We ran RPBE//r²SCAN+rVV10 on the ligand transfer F* + AlCl2(CH3) → Cl* + AlFCl(CH3), which hands Cl to a top Hf atom (originally bonded to 5 F and 3 O) on fluorinated (1̄11)-oriented slab of monoclinic HfO₂ with 18.3 × 10¹⁴ fluorine atoms per cm² (lateral cell area of 1.31 nm²) (remark: not checked against measurements; other bonds change too; the starting site has a lower form; the surface is metastable, as it has a lower form) and found that its reaction energy from the deepest bound state found to the separated products is 0.80 eV. When an O atom (bonded to 1 In and 2 Ga; 3.26 Å from the defect) at interstitial H (charge -1; as a hydroxyl; nearest metals Ga at 2.7 Å, Ga at 2.7 Å, In at 2.8 Å, In at 2.8 Å and Ga at 3.2 Å) in amorphous In-Ga mixed oxide with a molar In-to-Ga ratio of 3:1 is calculated with LAK on r²SCAN geometries (remark: such values missed their lab check; a learned potential made the glass; metals trap two of the electrons, and in HSE06 such forms are almost never as stable as charge +1; includes a lasting rearrangement of the glass), the ¹⁷O quadrupole coupling C_Q (eQV_zz/h) is 4.08 MHz.